Calculated properties

clean Ge(001)-2×1, strained by −3.0% in its plane, neutral C atom on Ge's site, 1.20 nm² cell | rev-vdW-DF2//r²SCAN+rVV10 (remark: r2SCAN+rVV10 missed its lab check; includes a rearrangement of the surface) | segregation energy from the ninth atomic layer to the second atomic layer (negative if favourable) -0.38 eV
2×1 reconstruction of the clean Si(001) surface, neutral N atom on Si's site, 2.36 nm² surface cell | HSE06-D3(BJ)//r²SCAN+rVV10 (remark: r2SCAN+rVV10 missed its lab check; includes a rearrangement of the surface; its electronic state is in doubt; the dopant has lost some of that site's bonds) | segregation energy from the ninth atomic layer to the second atomic layer (negative if favourable) -0.88 eV
clean Si(001)-2×1 whose outermost atomic layer is Ge, neutral Sn atom on Si's site, 2.36 nm² surface cell | RPBE//r²SCAN+rVV10 (remark: r2SCAN+rVV10 missed its lab check) | segregation energy from the ninth atomic layer to the second atomic layer (negative if favourable) -0.42 eV | segregation energy from the ninth atomic layer to the third atomic layer (between the dimer rows) (negative if favourable) -0.27 eV | segregation energy from the ninth atomic layer to the third atomic layer (under a dimer row) (negative if favourable) -0.19 eV | segregation energy from the ninth atomic layer to the fourth atomic layer (between the dimer rows) (negative if favourable) -0.20 eV | segregation energy from the ninth atomic layer to the fourth atomic layer (under a dimer row) (negative if favourable) 0.00 eV | segregation energy from the ninth atomic layer to the sixth atomic layer (negative if favourable) -0.03 eV
clean Si(001)-2×1 whose outermost atomic layer is Ge, neutral C atom on Si's site, 2.36 nm² surface cell | RPBE//r²SCAN+rVV10 (remark: r2SCAN+rVV10 missed its lab check) | segregation energy from the ninth atomic layer to the second atomic layer (negative if favourable) -0.16 eV | segregation energy from the ninth atomic layer to the third atomic layer (between the dimer rows) (negative if favourable) 0.13 eV | segregation energy from the ninth atomic layer to the third atomic layer (under a dimer row) (negative if favourable) -0.60 eV | segregation energy from the ninth atomic layer to the fourth atomic layer (between the dimer rows) (negative if favourable) 0.11 eV | segregation energy from the ninth atomic layer to the fourth atomic layer (under a dimer row) (negative if favourable) -0.51 eV | segregation energy from the ninth atomic layer to the sixth atomic layer (negative if favourable) -0.06 eV
Si(001)-(2×1):H, neutral Bi atom on Si's site, 2.36 nm² supercell | r²SCAN+rVV10 (remark: this method missed its lab check) | segregation energy from the ninth atomic layer to the second atomic layer (negative if favourable) -0.30 eV | segregation energy from the ninth atomic layer to the third atomic layer (between the dimer rows) (negative if favourable) -0.21 eV | segregation energy from the ninth atomic layer to the third atomic layer (under a dimer row) (negative if favourable) 0.09 eV | segregation energy from the ninth atomic layer to the fourth atomic layer (between the dimer rows) (negative if favourable) -0.19 eV | segregation energy from the ninth atomic layer to the fourth atomic layer (under a dimer row) (negative if favourable) 0.21 eV | segregation energy from the ninth atomic layer to the sixth atomic layer (negative if favourable) 0.00 eV